Computed values

Crystal & System & Theory & Remark & Result \\
\hline
low quartz (SiO$_{2}$) & N interstitial (N$_{i}$), charge +1, atom: O with 1 N at 1.22 Å, part of the defect & DFT (r2SCAN) & - & ground-state Bader charge of O -0.37 e \\
amorphous InGaZnO$_{4}$ bearing 6.9 OH groups per square nanometer & surface O atom (bonded to H, Zn and Ga; donating an H bond to O; 0.5 Å below the adsorbate-free surface's top heavy atom) beside reacted MeOH (split into CH3O (on Ga) and H (on O)), at a coverage of 0.86/nm² & r2SCAN on r2SCAN+rVV10 geometries & one small patch, and a learned potential made the glass; the surface is metastable, as it has a lower form; other products may be lower & ground-state Bader charge of O -1.28 e; q$_{Bader}$(O) with the core hole (hole charge included) -0.87 e \\